Simulation summary

* SnMg2GeP4 (I-4, no. 82): r2SCAN+rVV10 E_form -0.39 eV/atom
* Rb2SnAs2O6 (R-3m): r2SCAN+rVV10 E_form -1.77 eV/atom
* Zr2Ni2P3 (C2/m): r2SCAN meta-GGA E_form -1.14 eV/atom
* magnesium hydroxychloride (Mg(OH)Cl) (P6_3mc, no. 186): HSE06+D3 E_form -1.99 eV/atom [observed: Mg(OH)Cl (phase not stated): formation enthalpy -191.3 kcal/mol (298 K)]
* zavaritskite (bismuth oxyfluoride) (P4/nmm, no. 129): r2SCAN meta-GGA E_form -1.94 eV/atom
* NbTeSe (R3m, no. 160): vdW-DF3-opt2 E_form -0.65 eV/atom
* hcp Nb (P63/mmc), no spin: r2SCAN meta-GGA E_form 0.31 eV/atom
* La4As3S (Cmmm, no. 65): r2SCAN meta-GGA E_form -2.02 eV/atom
* CdAgZr2 (P4mm, no. 99): r2SCAN meta-GGA E_form -0.12 eV/atom
* FeCoB (Fmmm): r2SCAN meta-GGA E_form -0.21 eV/atom
* SrNb2O6 (Pnma): HSE06 hybrid DFT E_form -2.96 eV/atom
* SnGeSi2 (I-42d, no. 122): r2SCAN meta-GGA E_form 0.10 eV/atom